At the AK13 level, orthorhombic MgZnSiO₄ in Imma, no. 74 shows an electron effective mass of 0.40 mₑ. At the hybrid DFT (HSE06) level, rhombohedral Ga₂Al₂BAs₅ in R3m, no. 160 shows an electron effective mass of 0.13 mₑ.